bimolecular gas-phase exchange ZrCl<sub>4</sub> + BBr<sub>3</sub> → ZrBrCl<sub>3</sub> + BBr<sub>2</sub>Cl | PBE0-D3(BJ)//ωB97X-D3(BJ) (remark: not checked against measurements) | enthalpy change of the reaction at 298 K: -10.7 kJ/mol
Mg-Hf co-doped wurtzite GaN with 16.7% Mg and 16.7% Hf on the cation sites, (0001) film at 0% biaxial strain, one quasi-random Ga32Mg8Hf8N48 cell, uniform polarization reversal through the layered hexagonal structure | LDA (remark: the same calculation in r2SCAN+rVV10 missed its lab check; real films switch at far lower fields) | intrinsic E<sub>c</sub> from the steepest slope of the path (forward): 27.3 MV/cm | intrinsic E<sub>c</sub> from the steepest slope of the path (backward): 27.7 MV/cm
surface reaction SiH<sub>2</sub>Cl<sub>2</sub>_ad → SiH<sub>2</sub>Cl_ad + Cl_ad on Si-terminated TaSi<sub>2</sub>(10-12) in the presence of 7.9 coadsorbed Br per nm², 1.53 nm² cell | harmonic transition-state theory on RPBE//rev-vdW-DF2 (remark: the surface itself rearranges; the layer rearranges into a lower form than its reference; the layer rearranges into a higher form than its reference, and a lower one may exist; an adsorbed state may be short-lived; the layer has a lower arrangement that the search missed; may include a further rebuilding of the surface; only an estimate, as no saddle converged) | log10 of the backward rate constant in site⁻¹ s⁻¹ at 300 °C and unit coverages: -0.3
silicon vacancy with 3 added hydrogen atoms near the interface of Si<sub>3</sub>N<sub>4</sub> on silicon(001), 3.8 Å into the Si from interface 1 | HSE06 (remark: one site in one model; this method missed its lab check) | isotropic part of the 29Si hyperfine tensor at the atom with the largest spin, charge state 0: -280.0 MHz
elementary step SiI<sub>2</sub>CH<sub>2</sub>CHCH<sub>2</sub>* → CH<sub>2</sub>CHCH<sub>2</sub>* + SiI<sub>2</sub>* on CoSi<sub>2</sub>(110) with mixed Co/Si termination | harmonic transition-state theory on rev-vdW-DF2 (remark: this method missed its lab check on barriers; an adsorbate has partly split; no saddle, and the path may rise further) | log10 of the backward rate constant in site⁻¹ s⁻¹ at 300 °C and unit coverages: 7.2
WC (space group P-6m2, no. 187), B bound to the C vacancy, B next to 6 W and 2 C | r²SCAN+rVV10 on rescaled r²SCAN geometries (remark: not checked against measurements) | interstitial B–vacancy binding energy without zero-point correction (positive = attractive): 2.62 eV | vacancy trap binding energy for the boron interstitial (attraction positive, r2SCAN ZPVE included): 2.62 eV
aqueous SiH(OH)<sub>2</sub>-H + HF reaction (Si-H cleavage), 3 further explicit waters, etchant at 1 mol/L, associative path | ωB97M-V/C-PCM//B3LYP-D4 (remark: this method missed its lab check) | free energy of the pre-reaction complex with respect to the isolated reactants at 25 °C: 19.8 kJ/mol | Gibbs activation energy ΔG‡ of TS1 measured from the separate reactants (2 H transfers with formation of the Si-F bond, 25 °C): 61.3 kJ/mol | ΔG of the adduct intermediate with respect to the separate reactants at 25 °C: 47.8 kJ/mol | free energy of the second transition state (Si–H bond breaking and hydrogen transfer) with respect to the isolated reactants at 25 °C: 72.4 kJ/mol | relative Gibbs energy of the post-reaction complex (25 °C, separated reactants as zero): -97.4 kJ/mol
cubic Y<sub>2</sub>O<sub>3</sub>, hafnium-for-yttrium substitution (Hf<sub>Y</sub>), on the Y site with 6 O neighbours at a mean 2.28 Å, net spin 1 μB at charge 0 and 0 μB at charge -1, in a metastable form at charge 0 | HISS | ΔQ in the one-dimensional configuration coordinate diagram (0/-1): 4.60 amu^½ Å | largest single-atom relaxation between charge states 0 and -1: 0.35 Å
hydroxylated monoclinic ZrO<sub>2</sub> (-111) with a bridging OH density of 4.5 nm⁻², reaction O-H* + Ta(NMe2)5 → O-Ta(NMe2)4* + HNMe2 (first ligand exchange), 1.33 nm² cell | HSE06-D3(BJ)//r²SCAN+rVV10 (remark: not checked against measurements; includes a rearrangement of the surface) | reactant adsorption energy (negative if bound): -1.78 eV
H-covered Si(110) surface, apart from the reacting sites, reaction C2H2(g) → C2H2* (addition to dangling bonds; one C atom bonds to each site) at two top atoms that face each other across a trough (bare Ge and bare Ge), 1.25 nm² cell | RPBE//r²SCAN+rVV10 (remark: r2SCAN+rVV10 missed its lab check on barriers; a lower path may exist) | barrier height referenced to the adsorbed state: 0.17 eV | TS energy vs. separated reactants: 0.27 eV | E<sub>a</sub>,rev: 1.73 eV | overall reaction barrier, maximum energy rise from any state to a subsequent state: 0.27 eV
pristine GaN (10-10) facet, surface Ga atom (bonded to 3 N, and to N of the adsorbate; level with the adsorbate-free surface's top heavy atom) beside intact adsorbed SiH3(NiPr2), coverage 1.01 per nm² | PBEsol ΔSCF on r²SCAN+rVV10 geometries (remark: its lab check passed, but had no case like this; at best metastable, as a reacted form is lower) | ΔE<sub>B</sub>(Ga 2p3/2) relative to the substrate line: 0.35 eV
substitutional Se on one S site with an adjacent S vacancy on the opposite side of free-standing monolayer 2H-MoS<sub>2</sub> | rev-vdW-DF2 (remark: not checked against measurements) | E<sub>f</sub> (q = 0) vs. solid Se and α-S: 3.32 eV
wurtzite ZnO (space group P6<sub>3</sub>mc, no. 186), chromium-for-zinc substitution (Cr<sub>Zn</sub>), charge +1, spin 3/2, about Cs symmetry, nucleus: O with 1 Cr at 1.89 Å and 3 Zn at 2.04 Å, 1.89 Å from the atom with the most spin | DD-PBE0 on HSE06 geometries | isotropic part of the ¹⁷O hyperfine tensor: 2.12 MHz | ¹⁷O anisotropic hfi parameter (A∥ − a)/2: 2.97 MHz | electric quadrupole interaction constant eQV_zz/h of O-17: -1.54 MHz | integrated spin magnetization in the atom's Voronoi volume: 0.032 electrons
clean amorphous Al<sub>2</sub>O<sub>3</sub> surface, etch step CF4(g) → CF3 (on 1 Al and 1 O) + F (on 1 Al) (CF4 breaking its C-F bond), 1.11 nm² cell | r²SCAN+rVV10 (remark: not checked against measurements; one patch of a glass that a learned potential made) | E<sub>act</sub> (adsorbed reactants → TS): 1.44 eV | E<sub>TS</sub> (relative to separated reactants): 1.11 eV | E<sub>a</sub>,rev: 3.62 eV | effective barrier (largest energy rise from an earlier to a later state along the pathway): 1.44 eV
(0001) surface of AlN with three fluorine atoms for every four outermost aluminum atoms, surface Al atom (bonded to F and 3 N; 1.7 Å below the adsorbate-free surface's top heavy atom; one of 2 alike) beside intact adsorbed WF6, coverage 1.00 per nm² | HSE06 ΔSCF on r²SCAN+rVV10 geometries (remark: its lab check passed, but had no case like this; the slab has an unscreened polarization field; the slab's own field lowers the top's lines by roughly 0.55 eV against the substrate's; its calibration, in a metal, may not carry over; a bond of the surface opens) | BE(Al 2p3/2) relative to E<sub>vac</sub> of the surface prior to adsorption (single-line experimental calibration): 79.73 eV
monoclinic HfO<sub>2</sub>, complex formed by a magnesium-for-hafnium substitution and an yttrium-for-hafnium substitution (Mg<sub>Hf</sub>–Y<sub>Hf</sub>), in its lowest form at each charge | r2SCAN (remark: the pair may not be bound; not checked against measurements) | charge-state -3 relaxation volume, Fermi level pinned to the valence band edge: 11.5 Å3 | charge-state -3 relaxation volume, Fermi level pinned to the conduction band edge: 8.9 Å3 | gradient of formation energy against tensile biaxial strain, (001) plane, charge -3, p-type limit (E<sub>F</sub> at VBM): -218 meV/% | strain derivative of the defect formation energy under uniaxial tension along [100], charge state -3, Fermi level at the VBM: -179 meV/%
amorphous InGaZnO<sub>4</sub> (a-InGaZnO<sub>4</sub>), In atom (bonded to 5 O; 3.54 Å from the defect) at an O vacancy (charge +2; the missing O was bonded to 1 In, 1 Ga and 2 Zn; nearest metals Zn at 1.9 Å, Ga at 2.0 Å, Zn at 2.4 Å, In at 2.5 Å and Ga at 3.2 Å) | HSE06 on r²SCAN geometries (remark: such values missed their lab check, which had only other elements; a learned potential made the glass) | C_Q(¹¹⁵In): -191 MHz
clean MgO(100) slab, ligand transfer O* + NbCl5 → O-NbCl4* + Cl*, which hands Cl to a top Mg atom (originally bonded to 5 O), 1.41 nm² cell | HSE06-D3(BJ)//r²SCAN+rVV10 (remark: not checked against measurements; the ligand ends on another atom) | reaction energy relative to the separated reactants: -1.96 eV
decomposition of surface-bound CH<sub>3</sub>OH to surface-bound CH<sub>2</sub>OH and H on Ir(111) with 3.9 coadsorbed CO per nm², 1.03 nm² cell | r²SCAN+rVV10//rev-vdW-DF2 (remark: not checked against measurements) | reaction energy with each species adsorbed separately: -0.15 eV
non-crystalline HfSiO<sub>4</sub>, reaction Hf-O + H2S → Hf-SH + H-O of one molecule with one Hf-O bond, at one 2.02 Å bond picked as typical, with the attacked Hf bonded to 6 O, and the leaving O to 3 Hf at angles of 113° and 147° to the bond | r²SCAN+rVV10 (remark: a learned potential made the glass; other bonds change too; includes a lasting rearrangement of the glass) | ZPE(pre-reaction complex) − ZPE(free molecule) − ZPE(empty glass): 0.13 eV
single Ru adatom on Cu(100) with 0.25 ML W substituted into the top layer | PBEsol (remark: not checked against measurements; a lower route may have been missed; a lower site may have been missed; the adatom is metastable, as it's lower once it enters or rearranges the surface; it may sink or react before it hops; the adatom is partly embedded, or the surface buckles under it; the added element's arrangement is assumed) | minimum activation energy for surface diffusion by hopping: 0.629 eV
amorphous Ga<sub>2</sub>O<sub>3</sub> (a-Ga<sub>2</sub>O<sub>3</sub>), O atom (bonded to 4 Ga; 3.90 Å from the defect) at an O vacancy (charge +2; the missing O was bonded to 4 Ga; nearest metals Ga at 2.1 Å, Ga at 2.2 Å, Ga at 2.3 Å, Ga at 2.5 Å and Ga at 3.4 Å) | r2SCAN (remark: not checked against measurements; a learned potential made the glass; without the cell's charged background, about 0.2 eV higher per unit of positive charge; with the core hole its sign may differ) | initial-state oxygen 1s core-electron binding energy minus its mean value in the film without defects: 0.40 eV | initial-state contribution to the O 1s binding energy shift, referenced to the same atom with no defect present: 0.29 eV
SiGe (space group F-43m) doped with 3.7×10²⁰ cm⁻³ S occupying 1.56% of the Si sublattice, ordered alloy, periodic array of neutral dopants, at the undoped r2SCAN lattice, site symmetry -43m, no spin-orbit coupling | r2SCAN (remark: not checked against measurements; another form is close in energy, and other methods may prefer it; its carriers are neither clearly free nor bound; the conduction band edge is ill-defined) | shift of the lowest split CBM level upon doping: -0.225 eV | spectral weight of the lowest level of the split conduction band edge: 33 % | doping-induced energy shift of the second level from the bottom of the split CB edge manifold: 0.028 eV | spectral weight of the first excited sublevel of the split conduction band minimum (CBM): 40 % | energy shift due to doping of the third-lowest-lying level of the split conduction band bottom: 0.146 eV | spectral weight of the third-lowest CBM-derived level: 25 %
BaF<sub>2</sub>(111), reaction Ba* + 2 F* + 2 Ga(NMe2)3(g) → Ba vacancy + Ba(NMe2)2(g) + 2 GaF(NMe2)2(g) at a top Ba atom (originally bonded to 7 F), 1.48 nm² cell | rev-vdW-DF2//r²SCAN+rVV10 (remark: r2SCAN+rVV10 missed its lab check on which materials etch) | overall reaction energy per atom removed: 7.42 eV